Crystal & Symmetry & System & Functional & Remark & net spin moment [μ_B/atom] \\
\hline
chromium nitride (CrN) & I4/mmm, no. 139 & (110) in-plane biaxial strain of +2% & DFT (PBEsol) & - & 0.00 \\
intermetallic La₂YMn₄Sn₄ & Immm, no. 71 & - & PBEsol+SOC & not the ground state & 1.26 \\
KMnF3 & I4/mcm & -3% uniaxial strain along [001] & PBEsol+U & not the ground state & 1.00 \\
CsGdSe$_2$ & P6$_3$/mmc, no. 194 & keeping the CsGdS$_2$ lattice & SOGGA & - & 1.75 \\